Calculated properties

TASK run on S on C's site near the interface of SiO2 on 4H-SiC(11-20), 2.2 Å into the 4H-SiC from interface 1 (remark: one site in one model; the same calculation in HSE06 missed its lab check) finished: transition level above valence band of 4H-SiC (+1/0) = 1.10 eV